Ga2AlSbAs2 in P3m1, No. 156 | PET-OMAD-S (machine-learned potential) (remark: without LO-TO splitting) | top optical phonon: 354 cm⁻¹